Calculated properties

GGA-PBE predicts that CsCl-type AlRu has a density of states N(E) averaged over approximately EF ± 0.2 eV of 0.816 states/eV per atom and an average Fermi velocity of 5.364 10⁵ m/s.